Calculated properties

fluorinated bixbyite In2O3(111), with 10.1 F per nm², etch step *InF4 + *O + HF(g) + H2O(g) → *InF4-F + *O-H + H2O(g) (HF splitting its H-F bond over InF4 and O, with H2O as the proton's relay), 1.78 nm² cell; r²SCAN+rVV10 (remark: other bonds change too; the surface has many forms, and lower ones may exist); In-F distance at the transition state (a bond that the reaction forms) 2.01 Å; O···H distance in the TS, shorter of the two bonds that form 1.01 Å; transition-state O-H distance, longer of the two bonds made 1.21 Å; fluorine–hydrogen separation in the transition state for the bond that breaks 1.56 Å; oxygen–hydrogen separation in the transition state for the bond that breaks 1.23 Å; ν$_{imag}$(TS) (lower bound) 502 1/cm